First-principles data

[r²SCAN+rVV10] HBr on the bare (110) surface of rutile GeO2, coverage 0.93 per nm², reacted: split into Br (on Ge) and H (on O), 1 Br-H bond opened: net Bader charge on the adsorbate's original atoms = 0.14 e, vacuum level shift on adsorption = -0.15 eV
[r²SCAN+rVV10] ClF3 adsorbed on the W(110)(2×1)-O surface with O in threefold hollows at 1/2 ML, coverage 0.88 per nm², reacted: split into Cl (on W) and 3 × F (on W), 3 Cl-F bonds opened: net Bader charge on the adsorbate's original atoms = -2.62 e, work function change on adsorption = 0.37 eV